Computed values

Calculations on cubic Pd (Fm-3m, no. 225) (+1.5% (001) biaxial strain) with EAM (force field) yield an E_strain of 2.676 meV/atom and an average in-plane stress (tensile positive) of 1.829 GPa.
Calculations on Föppl-structure LiO (+3% (11-20) biaxial strain) with DFT-PBEsol yield an E_strain of 6.184 meV/atom and an average in-plane stress (tensile positive) of 4.447 GPa.
With MACE-MPA-0 (machine-learned potential), we obtain for zinc-blende ZnS (F-43m) (+2% uniaxial strain along [110]) an E_strain of 2.057 meV/atom and a uniaxial stress (+ tensile, − compressive) of 1.629 GPa.
Calculations on bcc Nb (ε = -3% along [110], all other strain components zero) with GFN1-xTB (tight binding) yield an E_strain of 7.357 meV/atom and a uniaxial stress (+ tensile, − compressive) of -5.420 GPa.
Calculations on C (Fd-3m) (-1% biaxial strain in the (001) plane) with DFT-PBEsol yield an E_strain of 4.341 meV/atom and an average in-plane stress (tensile positive) of -12.17 GPa.
With SevenNet-0 (machine-learned potential), we obtain for rhombohedral AlBN2 (R3m, no. 160) (+1.6% (0001) biaxial strain, out-of-plane dimension fixed) an E_strain of 7.215 meV/atom and an average in-plane stress (tensile positive) of 8.456 GPa.
Calculations on zinc-blende BAs (uniaxial strain ∥ [001]: +2.4%) with MACE-MPA-0 (machine-learned potential) yield an E_strain of 3.741 meV/atom and a uniaxial stress (+ tensile, − compressive) of 3.697 GPa.
Calculations on MgZn2O3 (I-4m2) (+2% biaxial strain in the (100) plane, other dimensions held) with PET-MAD-S 1.6 (machine-learned potential) yield an E_strain of 8.973 meV/atom and an average in-plane stress (tensile positive) of 5.868 GPa.
Calculations on rhombohedral Zn2STe (R3m, no. 160) (+2.25% (0001) biaxial strain, out-of-plane dimension fixed) with DFT-PBE yield an E_strain of 10.11 meV/atom and an average in-plane stress (tensile positive) of 2.738 GPa.
With MACE-MPA-0 (machine-learned potential), we obtain for MgZnSe2 (R-3m) (-3.6% uniaxial strain along [0001]) an E_strain of 8.076 meV/atom and a uniaxial stress (+ tensile, − compressive) of -3.522 GPa.
Calculations on tetragonal CaC2 (I4/mmm, no. 139) (+0.8% (100) biaxial strain) with optB88-vdW yield an E_strain of 1.065 meV/atom and an average in-plane stress (tensile positive) of 1.385 GPa.
With CHGNet 0.3.0 (machine-learned potential), we obtain for rock-salt ZrC (sheared by +3.38% between the [110] and [001] axes) an E_strain of 4.217 meV/atom and a shearing stress (τ) of 2.787 GPa.
Calculations on zinc-blende CdTe (F-43m, no. 216) (+2.25% (111) biaxial strain, out-of-plane dimension fixed) with Stillinger-Weber (force field) yield an E_strain of 7.138 meV/atom and an average in-plane stress (tensile positive) of 1.420 GPa.
With LAK, we obtain for tetragonal PtK2Br4 (P4/mmm, no. 123) (+1% (001) biaxial strain) an E_strain of 0.602 meV/atom and an average in-plane stress (tensile positive) of 0.344 GPa.
With MACE-MPA-0 (machine-learned potential), we obtain for Li3Sb (Fm-3m) (-2.25% uniaxial strain along [111], other dimensions held) an E_strain of 2.851 meV/atom and a uniaxial stress (+ tensile, − compressive) of -2.363 GPa.
Calculations on α-CoNaO2 (+1% (0001) biaxial strain, out-of-plane dimension fixed) with DFT-PBEsol yield an E_strain of 2.155 meV/atom and an average in-plane stress (tensile positive) of 4.127 GPa.
With DFT-PBE, we obtain for cubic ZnMg3O4 (Pm-3m, no. 221) (-3% (001) biaxial strain, out-of-plane dimension fixed) an E_strain of 23.01 meV/atom and an average in-plane stress (tensile positive) of -13.33 GPa.
With PET-OMAD-S (machine-learned potential), we obtain for wurtzite AlN (P63mc) (+3% uniaxial strain along [11-20], other dimensions held) an E_strain of 10.30 meV/atom and a uniaxial stress (+ tensile, − compressive) of 10.25 GPa.
With PBE+D4, we obtain for Sr2NH (R-3m) (-1.2% uniaxial strain along [11-20]) an E_strain of 0.900 meV/atom and a uniaxial stress (+ tensile, − compressive) of -1.184 GPa.
Calculations on cubic AlSb (F-43m, no. 216) (uniaxial strain ∥ [110]: +1.5%) with MACE-MPA-0 (machine-learned potential) yield an E_strain of 1.397 meV/atom and a uniaxial stress (+ tensile, − compressive) of 0.993 GPa.
Calculations on rutile SnO2 (P42/mnm) (-3% biaxial strain in the (001) plane) with PET-OMAD-S (machine-learned potential) yield an E_strain of 20.41 meV/atom and an average in-plane stress (tensile positive) of -9.266 GPa.
With MACE-MPA-0+D3(BJ) (machine-learned potential), we obtain for antifluorite Na2S (Fm-3m, no. 225) (+2% (001) biaxial strain, out-of-plane dimension fixed) an E_strain of 4.511 meV/atom and an average in-plane stress (tensile positive) of 1.544 GPa.
Calculations on B2 CoAl (Pm-3m) (+0.75% biaxial strain in the (111) plane) with EAM (force field) yield an E_strain of 1.103 meV/atom and an average in-plane stress (tensile positive) of 1.765 GPa.
With SevenNet-l3i5 (machine-learned potential), we obtain for rock-salt ScSe (uniaxial strain ∥ [110]: +1.5%) an E_strain of 0.778 meV/atom and a uniaxial stress (+ tensile, − compressive) of 0.808 GPa.